Computed values

LAK on r²SCAN geometries run on monoclinic β polymorph of Ga2O3 (C2/m) with Ga-site Ta doping (site fraction 8.33%, dopant density 3.2×10²¹/cm³), uncharged dopants in a regular array, each next to 6 oxygen atoms, r2SCAN lattice as before doping, mirror-only site symmetry, SOC ignored (remark: not checked against measurements; dopant states pin the Fermi level, so the carrier count is an estimate) finished: tantalum character of the conduction band edge = 16 %, conduction band edge spin splitting (minority minus majority) = 0.184 eV